{"compound": "missing O atom with N added, near the boundary of amorphous HfO2 on amorphous In3GaZn2O8", "system": "z = 6.4 Å into amorphous In3GaZn2O8, with z = 0 at interface 1", "method": "HISS", "remark": "one site in one model; shallow levels aren't counted; includes a wider rearrangement of the stack", "energetically favored charge state with the Fermi level at the top of the valence band of amorphous In3GaZn2O8 [e]": 3, "most stable charge state when EF lies at the CBM of a-In3GaZn2O8 [e]": -1}